We ran r2SCAN-D4//ωB97X-D3(BJ) on the reaction MoClBr₄(g) + e⁻ → MoClBr₃⁺(g) + Br⁻(g) + e⁻ (remark: not checked against measurements) and found that its reaction threshold energy from thermochemistry at 0 K is 6.41 eV.
When the reaction Hf* + F* + SiCl4(g) → HfCl* + SiFCl3(g) at a top Hf atom (originally bonded to 5 F and 1 O) on amorphous HfO₂ with 6.7×10¹⁴ F atoms/cm² (lateral cell area of 1.19 nm²) is calculated with RPBE//r2SCAN+rVV10 (remark: not checked against measurements; one patch of a glass that a learned potential made; the surface is metastable, as it has a lower form), the reaction energy for uptake of the ligand is 0.01 eV.
We ran rev-vdW-DF2 on CH₃C* + O* -> CH₂C* + OH* on Ru (10-15) (remark: this method missed its lab check) and found that its ETS − EIS, with the reactants adsorbed separately as the initial state is 1.12 eV.
When the removal of one surface atom as TiF4(g) on formerly bare TiN(100) after exchanging 2.8 N per nm² for F at 3 F per N (lateral cell area of 0.71 nm²) is calculated with RPBE//r2SCAN+rVV10 (remark: not checked against measurements; a rebuilt layer, which a real surface needn't reach; an upper bound), the E_rem, lowest value among the sites found, any ligands sourced from the surface is 1.66 eV.
We ran a collision-limit estimate on ωB97M(2)//PBE0-D3(BJ) on the gas-phase reaction GaMe2F → GaMeF + Me (remark: not checked against measurements) and found that its log10 of an upper bound on the high-pressure rate constant in s⁻¹ at 200 °C is -17.0, its log10 of an upper bound on the high-pressure rate constant in s⁻¹ at 300 °C is -10.9 and its log10 of an upper bound on the high-pressure rate constant in s⁻¹ at 400 °C is -6.5.
When a surface Ir atom (bonded to 9 Ir, and to Pt of the adsorbate; level with the adsorbate-free surface's top heavy atom; one of 3 alike) beside the adsorbed product of the step Pt(MeCp)Me3 → Pt(MeCp)Me2* + Me* on bare (111)-oriented iridium surface (θ = 0.98 nm⁻²) is calculated with r2SCAN on r2SCAN+rVV10 geometries (remark: the product may have lower forms), the ground-state partial charge on Ir from Bader analysis is -0.09 e, the Bader charge of Ir with the core hole (hole charge included) is -0.25 e and the difference between the highest and lowest initial-state Ir 4f7/2 shifts of like atoms is 0.28 eV.
We ran PW6B95-D3(BJ)//ωB97X-D3(BJ) on the pre-reactive complex for MoCl₅ + cyclo-(NHSiH₂NHSiH₂) → Mo(NHSiH₂NHSiH₂Cl)Cl₄ (gas phase) (doublet; second reactant: a molecular model of a silazane ring of two Si; surface modeled: silicon nitride) (remark: not checked against measurements; a structure keeps a stray imaginary mode) and found that its enthalpy relative to the separated reactants at 298 K is -93.6 kJ/mol.
When solid Ta(C5Me5)(CH2tBu)2(NtBu) (CH2tBu has SMILES CC(C)(C)[CH2-]) (molecular crystal, space group P21/c, Z = 4 in the primitive cell) is calculated with PBE0-D4//rev-vdW-DF2 (remark: the same calculation in rev-vdW-DF2 missed its lab check on differences between like compounds), the E_sub (no ZPE or thermal corrections) is 109.1 kJ/mol, the heat of sublimation at 298 K (approximated as static energy − 2RT) is 104.1 kJ/mol and the D4 dispersion correction to the static sublimation energy is 131.5 kJ/mol.
We ran HSE06 on V_O in a-In-Zn-O (In:Zn = 2:1) (mean of 7 O sites, each with 3 In + 1 Zn nearest neighbours, EF = CBM, against ½O₂) (remark: a learned potential made the glass; not checked against measurements; some of its traps are shallow in r2SCAN, and may ionise in a larger cell) and found that its formation energy at charge 0 is 3.32 eV.
When the etch step (*O)3SiF + HF(g) + HF(g) → (*O)2SiF2 + *OH + HF(g) (HF breaking the Si-O back bond, with a second HF as the proton's relay) on amorphous SiO₂ with a free OH density of 1.4 nm⁻² (at the silicon atom that originally has one 1.58 Å Si-F bond and 1.62, 1.64 and 1.66 Å Si-O bonds, losing the 1.66 Å bond, 1.45 nm² per cell) is calculated with transition-state theory on rev-vdW-DF2//r2SCAN+rVV10 (remark: r2SCAN+rVV10 missed its lab check on barriers; a lower adsorbed state, with the proton already passed, may exist; one patch of a glass that a learned potential made; one site of one small amorphous model; the surface is metastable, as it has a lower form), the log₁₀ of the surface reaction rate constant k (s⁻¹) from the adsorbed state at 25 °C is -1.9, the log₁₀ of the surface reaction rate constant k (s⁻¹) from the adsorbed state at 250 °C is 4.4 and the log₁₀ of the surface reaction rate constant k (s⁻¹) from the adsorbed state at 600 °C is 7.7.
We ran r2SCAN on H at the coincidence interface of Rh(111) with O-terminated α-quartz SiO2(0001) (most stable interstitial site, one solute atom per 0.81 nm², matched at 13:4 surface cells, rotated by 13.9°, SiO2 strained by -1.5% and -1.5%) (remark: not checked against measurements; an idealized interface, with no sites tried inside the SiO2) and found that its segregation energy relative to an interstitial site in bulk Rh (negative = favorable segregation) is -1.25 eV.
We ran optB88-vdW//rev-vdW-DF2 on the reaction CH* → C* + H* on Si-terminated PtSi(011) (axes b < a < c) (remark: the same calculation in rev-vdW-DF2 missed its lab check; the surface itself rearranges) and found that its activation energy from the adsorbed reactant is 2.11 eV.
When the calcium–cobalt neutral-atom pair in isolation (lowest of the calculated electronic states) is calculated with scalar-relativistic r2SCAN, the energy spacing of the two most stable electronic configurations identified at an interatomic distance of 0.25 Å is 0.19 eV, the energy spacing of the two most stable electronic configurations identified at an interatomic distance of 0.35 Å is 0.45 eV, the energy spacing of the two most stable electronic configurations identified at an interatomic distance of 0.4 Å is 0.09 eV, the energy spacing of the two most stable electronic configurations identified at an interatomic distance of 0.5 Å is 0.72 eV, the energy spacing of the two most stable electronic configurations identified at an interatomic distance of 0.6 Å is 0.78 eV and the energy spacing of the two most stable electronic configurations identified at an interatomic distance of 1.6 Å is 0.49 eV.
When an F atom (bonded to Ga of the surface) of reacted HF (split into F (on Ga) and H (on N)) on pristine GaN(10-10) (θ = 1.01 nm⁻²) is calculated with PBEsol ΔSCF on r2SCAN+rVV10 geometries (remark: its lab check passed, but had no case like this; other products may be lower), the F 1s BE (vs. E_vac of the adsorbate-free surface, one-point calibration to experiment) is 688.75 eV.
We ran RPBE on rescaled r2SCAN geometries on an excess hydrogen atom in a-TiN (mean of the supercells, without zero-point correction) (remark: not checked against measurements; for H in metallic glasses such barriers are mostly above the measured ones; a learned potential made the glass) and found that its Ea for permeation from H₂(g) per atom is 1.40 eV and its diffusivity activation energy (Ea) is 1.87 eV.
We ran transition-state theory on RPBE//r2SCAN+rVV10 on the reaction O-H* + WF6 → O-WF5* + HF (first ligand exchange) on hydroxylated wurtzite ZnO(0001), with 5.6 bridging OH per nm² (1.08 nm² cell) (remark: r2SCAN+rVV10 missed its lab check on barriers; a higher saddle may lie on the way; a more strongly bound state lies off this path; other bonds change too; the polar slab has an unscreened field) and found that its log10 k (s⁻¹) for barrier crossing from the adsorbed state, 100 °C is -10.3, its log10 k (s⁻¹) for barrier crossing from the adsorbed state, 200 °C is -5.7, its log10 k (s⁻¹) for barrier crossing from the adsorbed state, 300 °C is -2.6 and its log10 k (s⁻¹) for barrier crossing from the adsorbed state, 400 °C is -0.5.